Calculated properties

Within r2SCAN molecular dynamics, one impact of a neutral 25 eV Ar atom on hydroxylated monoclinic HfO2(-111) with 2.3 terminal OH and 2.3 bridging OH per nm² (incident along the normal, aimed at a point 0.1 Å from the highest Hf atom, on a line that passes 1.78 Å from O 0.7 Å below the top and 0.10 Å from Hf 1.7 Å below the top, slab at 0 K) (remark: one trajectory, not a mean) is found to have a largest depth attained by Ar along the inward normal from the uppermost host atom (negative above it) of 0.21 Å, a closest-approach distance r_min of the projectile to any hydrogen atom of 2.26 Å, a closest-approach distance r_min of the projectile to any hafnium atom of 1.57 Å and a closest-approach distance r_min of the projectile to any oxygen atom of 2.08 Å.